DFT results

Within PBEsol on HSE06 geometries, the La-vacancy pair (La_Hf–V_O) in monoclinic HfO2 (charge 0, spin 1/2, on the O site with 3 Hf at a mean 2.08 Å, about C1 symmetry, nucleus: Hf with 6 O at 2.06 to 2.17 Å, with the most spin) (remark: hardly checked against measurements for such a metal; the orbital term is left out, and may be large; the isotropic part lacks core polarization) is found to have an isotropic ¹⁷⁷Hf hyperfine coupling a of 168 MHz and an axial ¹⁷⁷Hf hyperfine coupling b (A∥ = a + 2b) of 12.5 MHz.